Calculated properties

[PBEsol] Mg3La4Zn in P4/mmm, neutral Zn-on-La antisite (14-fold site), 32-atom cell: DOS near E_F (about ±0.4 eV) = 1.015 states/eV per atom
[r2SCAN] zircon-type PrCrO4 (remark: doubtful: the run may have ended in a false, metastable or unconverged electronic or spin state): DOS near E_F (about ±0.4 eV) = 1.123 states/eV per atom
[r2SCAN+SOC] trigonal Zr3MoRh2 in P-3m1, Rh-site Au (site 1 of 3), 1 in every 12 substituted: DOS near E_F (about ±0.4 eV) = 0.559 states/eV per atom
[r2SCAN] monoclinic CaZnF5 in C2/c, Zn-site Cd, 1 in every 4 substituted: DOS near E_F (about ±0.4 eV) = 0.540 states/eV per atom